DFT results

| Compound | Case | Functional | ⁶⁷Zn quadrupolar coupling constant CQ [MHz] | Voronoi spin population of the atom [electrons] |
|---|---|---|---|---|
| zinc monoxide | Pb_{Zn}, charge +1, spin 1/2, about C3v symmetry, nucleus: Zn with 4 O at 1.96 to 2.02 Å, 5.19 Å from the atom with the most spin | PBEsol on HSE06 geometries | 7.71 | 0.002 |